Calculated properties

| formula | symmetry | system | method | remark | result |
|---|---|---|---|---|---|
| AlBN2 | P3m1 | +0.75% shear strain between [1-100] and [11-20] | PET-MAD-S 1.6 (machine-learned potential) | - | strain energy 0.185 meV per atom; τ 1.015 GPa |
| tetragonal GeSi5N8 | I-4 | (001) plane strained biaxially by -1.5% | SevenNet-l3i5 (machine-learned potential) | - | strain energy 4.832 meV per atom; average of the two in-plane principal stresses (tension taken as positive) -5.133 GPa |
| wurtzite ZnSe | - | ε_biax = +2.4% in the (10-10) plane, all other strains zero | PBE | - | strain energy 10.20 meV per atom; average of the two in-plane principal stresses (tension taken as positive) 2.886 GPa |
| cubic potassium thallium chromium fluoride (KTlCr2F6) | Fm-3m | (001) plane strained biaxially by +1% | MACE-MPA-0 (machine-learned potential) | doubtful: this method may have relaxed the cell to another structure than the given one | strain energy -20.63 meV per atom; average of the two in-plane principal stresses (tension taken as positive) 1.103 GPa |
| hexagonal lanthanum manganese iodide (La2Mn2I) | P-6m2 | +4.5% shear, axes [1-100] and [0001] | PET-OMAD-S (machine-learned potential) | - | strain energy 5.089 meV per atom; τ 1.539 GPa |
| pyrite-type CdSe2 | - | (001) plane strained biaxially by -1% | PET-OMat-S (machine-learned potential) | - | strain energy 0.911 meV per atom; average of the two in-plane principal stresses (tension taken as positive) -0.598 GPa |
| Al3GaO6 | Cm | +4.5% biaxial strain in the (010) plane | r²SCAN | - | strain energy 50.22 meV per atom; average of the two in-plane principal stresses (tension taken as positive) 17.25 GPa |
| monoclinic NiCuAl intermetallic | Cm | uniaxial [001] strain of -2.4% | MACE-MPA-0 (machine-learned potential) | - | strain energy 2.576 meV per atom; uniaxial stress σ (positive in tension) -3.012 GPa |
| trigonal Hg2SSe | P3m1 | (0001) plane strained biaxially by -2.4% | PBEsol+D3(BJ) | - | strain energy 6.666 meV per atom; average of the two in-plane principal stresses (tension taken as positive) -1.635 GPa |
| monoclinic Y2C2N4O | C2/c | ε_biax = +1% in the (001) plane, all other strains zero | MACE-MPA-0 (machine-learned potential) | - | strain energy 2.353 meV per atom; average of the two in-plane principal stresses (tension taken as positive) 2.938 GPa |
| monoclinic W4Se7S | Cm | +1.5% shear, axes [001] and [010] | PET-OMat-S+D3(BJ) (machine-learned potential) | - | strain energy 1.043 meV per atom; τ 1.137 GPa |
| tetragonal SnSiO4 | I4_1md | (001) plane strained biaxially by +2.4% | rigid-ion Morse (force field) | - | strain energy 13.68 meV per atom; average of the two in-plane principal stresses (tension taken as positive) 8.518 GPa |
| clinoenstatite (MgSiO3) | - | (010) plane strained biaxially by -1.6% | r²SCAN | - | strain energy 4.414 meV per atom; average of the two in-plane principal stresses (tension taken as positive) -4.350 GPa |
| monoclinic indium gallium aluminum phosphide (In2GaAl2P5) | Cm | (010) plane strained biaxially by -1% | PET-OMat-S (machine-learned potential) | - | strain energy 2.008 meV per atom; average of the two in-plane principal stresses (tension taken as positive) -1.452 GPa |
| monoclinic HfO2 | - | uniaxial [010] strain of -3% | PBE | - | strain energy 8.626 meV per atom; uniaxial stress σ (positive in tension) -7.630 GPa |
| orthorhombic hafnium tantalum zirconium silicide (HfTa2ZrSi4) | Pmm2 | (001) plane strained biaxially by -2% | PBE | doubtful | strain energy 6.297 meV per atom |
| tetragonal TaAl intermetallic | P4/mmm | uniaxial [001] strain of +2% | revPBE | - | strain energy 3.287 meV per atom; uniaxial stress σ (positive in tension) 3.473 GPa |
| tetragonal Ge2SiC | P-4m2 | ε_biax = +2% in the (001) plane, all other strains zero | PET-MAD-S 1.6 (machine-learned potential) | - | strain energy 9.580 meV per atom; average of the two in-plane principal stresses (tension taken as positive) 4.492 GPa |
| trigonal indium gallium aluminum antimonide (In2GaAlSb4) | P3m1 | (0001) plane strained biaxially by +2.4% | PBEsol | - | strain energy 10.68 meV per atom; average of the two in-plane principal stresses (tension taken as positive) 2.196 GPa |
| rhombohedral Cd2Zn3S3Se2 | R3m | uniaxial [0001] strain of -1.5% | r²SCAN | - | strain energy 1.637 meV per atom; uniaxial stress σ (positive in tension) -1.383 GPa |
| trigonal Cd4SSeTe2 | P3m1 | (0001) plane strained biaxially by +0.75% | Stillinger-Weber (force field) | - | strain energy 0.992 meV per atom; average of the two in-plane principal stresses (tension taken as positive) 0.707 GPa |
| rhombohedral In3GaPAs3 | R3m | uniaxial [11-20] strain of -3% | PW91 | - | strain energy 5.843 meV per atom; uniaxial stress σ (positive in tension) -2.302 GPa |
| Zn3STe2 | C222 | +1.2% biaxial strain in the (001) plane | MACE-MPA-0 (machine-learned potential) | - | strain energy 1.402 meV per atom; average of the two in-plane principal stresses (tension taken as positive) 0.709 GPa |
| anti-NiAs-type NbN | - | +3% strain along [0001], no Poisson relaxation | MACE-MPA-0 (machine-learned potential) | - | strain energy 17.99 meV per atom; uniaxial stress σ (positive in tension) 17.33 GPa |